compound  symmetry  system  functional  result
trigonal dicalcium nitride (Ca2N)  P-3m1  wavelength: 633, thickness: 200  DFT (PBEsol)  CIELAB b* -8; C* (CIE L*C*h) 8; total solar absorptance of a smooth, flat surface 68 %; visible light transmission (VLT) at 200 nm film thickness 2 %; width of the hyperbolic energy window 0.88 eV; difference in %R between polarizations (λ = 633 nm) 20 points
tetragonal W2ReSi2  P4/mbm  -  DFT (r2SCAN)  mass per unit volume 14.44 g/cc; signed distance to the hull of all other phases (positive above) 297 meV per atom; cohesive energy of the solid 6.52 eV per atom; total density of states (TDOS) at EF 0.53 per eV per atom
tetragonal SrAu2Ge2  P4/nmm  -  DFT (r2SCAN)  magnetic moment per atom 0.00 μB per atom
Ba3In2N4  C2/c  -  DFT (r2SCAN)  average volume per atom 20.2 Å³/atom
L12 lanthanum tristannide  Pm-3m  -  r2SCAN+rVV10  mass per unit volume 7.55 g/cc; signed distance to the hull of all other phases (positive above) -9 meV per atom; cohesive energy of the solid 4.27 eV per atom; total density of states (TDOS) at EF 0.70 per eV per atom
trigonal KTiO(BO3)  P3  -  DFT (r2SCAN)  average volume per atom 13.0 Å³/atom
ZnGa2GeO6  R3  -  hybrid DFT (HSE06)  computed Eg^dir 4.32 eV
rhombohedral Ca3SnS4  R3m  -  r2SCAN+rVV10  average volume per atom 23.3 Å³/atom
4Hb-tantalum diselenide  -  -  DFT (r2SCAN)  formation energy -0.93 eV per atom
orthorhombic NiSi2P3  Cmc21  -  DFT (r2SCAN)  mass per unit volume 3.35 g/cc; signed distance to the hull of all other phases (positive above) 52 meV per atom; cohesive energy of the solid 4.29 eV per atom; total density of states (TDOS) at EF 0.40 per eV per atom
cubic Ba2GaSbO6  Fm-3m  -  DFT (r2SCAN)  mass per unit volume 7.13 g/cc; signed distance to the hull of all other phases (positive above) -7 meV per atom; cohesive energy of the solid 5.07 eV per atom
orthorhombic La2Rh2Au  Cmmm  -  DFT (r2SCAN)  magnetic moment per atom 0.00 μB per atom